DFT results

formula & space group & method & remark & result \\
\hline
Cu$_{5}$Ga & Cmmm & GGA-PBEsol & - & bulk modulus 157 GPa \\
Cu$_{8}$Pt & I4/mmm & GGA-PBEsol & - & volume 11.8 Å³/atom \\
AgCu$_{3}$Mo$_{2}$Ti$_{2}$ & P4mm & DFT-LDA & doubtful: it includes the strain energy of another functional's geometry & formation energy 0.13 eV/atom \\
Al$_{6}$Ga$_{2}$Mn & P-6 & PBEsol+DMFT & - & theoretical band gap 0.00 eV \\